rev-vdW-DF2 run on CaCuO2 in Cmcm finished: V/N = 13 Å³/atom
r2SCAN+D4 run on TaMoSe in P4/nmm, tetragonal finished: V/N = 18 Å³/atom
r²SCAN run on TiAu4 in I4/m, tetragonal finished: V/N = 17 Å³/atom
r²SCAN run on Sc2Hf3Ti7N12 in Cmmm finished: V/N = 10 Å³/atom